With r2SCAN meta-GGA, we obtain for the Σ55 (756)[11-2] symmetric tilt grain boundary in fcc Rh a smallest distance between two Rh atoms of 2.46 Å.